Computed values

Q: What does vdW-DF-cx give for HfZrV2Si2 [I4mm]?
A: The density of states within about 0.2 eV of the Fermi energy is 0.559 states/eV per atom.

Q: What does HSE06 give for CrB-type YSi [Cmcm] (+0.8% uniaxial strain along [100])?
A: The density of states within about 0.2 eV of the Fermi energy is 0.420 states/eV per atom, the Fermi velocity averaged over the Fermi surface is 5.493 10⁵ m/s, the total energy per atom referenced to zero strain is 0.577 meV atom⁻¹ and the uniaxial stress σ (positive in tension) is 1.091 GPa.

Q: What does PBEsol give for MoRhPt2Al4 [P4mm]?
A: The density of states within about 0.2 eV of the Fermi energy is 0.586 states/eV per atom.

Task: estimate the PBEsol result for Y2Ni2GeSi [P-6m2].
Answer: density of states within about 0.2 eV of the Fermi energy 0.859 states/eV per atom, arithmetic mean of the Voigt and Reuss shear moduli 44.57 GPa, isotropic Young's modulus in the Voigt–Reuss–Hill (VRH) scheme 116.8 GPa, C11 211.5 GPa, C12 95.50 GPa and C13 92.31 GPa